Formula  System  Functional  Remark  Result
GeH4 adsorbed on bare bixbyite Y2O3(111)  coverage 0.52 per nm², intact  r²SCAN+rVV10  -  deformation energy of the surface 0.00 eV; deformation energy of the adsorbate 0.00 eV; interaction energy of the deformed adsorbate and surface -0.46 eV; nonlocal dispersion term of the adsorption energy -0.19 eV; zero-point energy change on adsorption 0.04 eV; highest harmonic wavenumber of the adsorbate 2201 cm-1
gaseous Sr(O2CH)  name: (formato)strontium  B2GP-PLYP-D3(BJ)//ωB97X-D3(BJ)  not checked against measurements  vertical ionization energy 5.27 eV; adiabatic ionization energy 5.15 eV; vertical electron affinity 0.73 eV; adiabatic electron affinity 0.78 eV; anion vertical detachment energy 0.84 eV